DFT results

[r2SCAN on r2SCAN+rVV10 geometries] hydroxylated monoclinic HfO2(-111) surface (2.3 terminal OH/nm², 2.3 bridging OH/nm²), Zr atom (in C9H17N2Zr; bonded to 2 N and 5 C, and to 2 O of the surface) of the adsorbed product of the step O-H* + ZrCp(NMe2)3 → O-Zr(C5H5)(NMe2)2* + HNMe2, coverage 0.76 per nm² (remark: the product may have lower forms): Bader effective charge of zirconium in the ground state = 2.36 e, Zr Bader charge (core-hole state, incl. hole charge) = 2.24 e, Bader electrons gained by the adsorbate upon core-hole creation (overestimates the charge transfer) = 0.38
[r2SCAN on r2SCAN+rVV10 geometries] bare, unpassivated (-111) surface of the monoclinic polymorph of ZrO2, surface Zr atom (bonded to 6 O, and to O of the adsorbate; 1.1 Å below the adsorbate-free surface's top heavy atom; one of 3 alike) beside reacted Ti(OiPr)4 (split into C9H21O3Ti (on O and Zr) and C3H7O (on Zr)), coverage 0.56 per nm² (remark: other products may be lower): Bader effective charge of zirconium in the ground state = 2.65 e, Zr Bader charge (core-hole state, incl. hole charge) = 2.71 e, difference between the highest and lowest initial-state Zr 3d5/2 shifts of like atoms = 0.28 eV
[r²SCAN] β-Ga2O3 (space group C2/m), Zr on Ga's site next to interstitial H, charge 0, on the Ga site with 6 O at 1.94 to 2.07 Å, atom: Zr with 1 H at 2.03 Å and 6 O at 2.05 to 2.29 Å, part of the defect: ground-state partial charge on zirconium from Bader analysis = 2.59 e
[r2SCAN on r2SCAN+rVV10 geometries] bare (0001) face of beta-Si3N4, Zr atom (bonded to 4 N, and to 3 N of the surface) of intact adsorbed Zr(NEtMe)4, coverage 0.67 per nm² (remark: the surface is metastable, as it has a lower form; partly dissociated, with a bond stretched by over 18%): Bader effective charge of zirconium in the ground state = 2.43 e, Zr Bader charge (core-hole state, incl. hole charge) = 2.28 e, Bader electrons gained by the adsorbate upon core-hole creation (overestimates the charge transfer) = 0.54
[r²SCAN] added Zr atom in a-Ta50N32O18, relaxed from the largest voids, mean over sites (remark: a learned potential made the glass): q_Bader(Zr) at the energy minimum = 2.06 e, Zr Bader volume at the local minimum = 12.5 Å³, local magnetic moment of Zr in the relaxed position = 0 μ_B, nearest-neighbor distance of Zr in the relaxed structure = 2.10 Å
[r²SCAN] bixbyite yttria, Hf_Y–Zr_Y center, charge 0, on the Y site with 6 O at 2.25 to 2.33 Å, atom: Zr with 5 O at 2.09 to 2.36 Å, part of the defect: ground-state partial charge on zirconium from Bader analysis = 1.75 e
[r²SCAN] cubic scandia, Zr_Sc–V_O center, charge +1, on the Sc site with 6 O at 2.08 to 2.16 Å, atom: Zr with 5 O at 2.06 to 2.15 Å, part of the defect: ground-state partial charge on zirconium from Bader analysis = 1.73 e
[r²SCAN] HZO (HfZrO4) (space group No. 7), C_O–La_Zr center, polar orthorhombic phase, Hf and Zr in alternate (001) planes, charge +1, on the O site with 2 Hf at 2.13 to 2.25 Å and 2 Zr at 2.13 to 2.26 Å: Q_Zr (Bader, single atom at r = 2.7 Å from the defect centre) = 2.61 e, Q_Hf (Bader, single atom at r = 2.8 Å from the defect centre) = 2.56 e, Q_O (Bader, single atom at r = 3.2 Å from the defect centre) = -1.34 e, 2-atom average of the O net atomic charge (Bader) at 3.3 Å from the defect center = -1.32 e, Q_O (Bader, single atom at r = 3.8 Å from the defect centre) = -1.30 e, Q_O (Bader, single atom at r = 4.2 Å from the defect centre) = -1.32 e